{"compound": "monoclinic ordered WSe₀.₂₅S₁.₇₅", "space_group": "Cm", "method": "GFN1-xTB (tight binding)", "remark": "doubtful", "electron effective mass [m_e]": 0.80}
{"compound": "trigonal ordered HfS₁.₂Se₀.₈", "space_group": "P3̄m1", "system": "P-3m1 order with 10% unlike pairs", "method": "PBE+D3(BJ)", "volume [Å³/atom]": 22.6}